* fcc iridium (111) junction containing 3.5 chlorine atoms per square nanometre at the interface, listed from the bottom up, close-packed rows parallel, the two leads twinned: r2SCAN (remark: an idealized interface) net Bader charge per unit area of the Cl -1.2 e/nm²